Simulation summary

Mg3Cd5Si4 (#215) | DFT (r2SCAN) | mean atomic volume: 21.4 Å3/atom
Ir7Rh3 (#12) | PET-OMat-S (machine-learned potential) | mean atomic volume: 14.4 Å3/atom
Pd8Cd3Ga (#1) | DFT (r2SCAN) | mean atomic volume: 15.9 Å3/atom
LaYN2 (P4/mmm) | DFT (r2SCAN) | mean atomic volume: 16.8 Å3/atom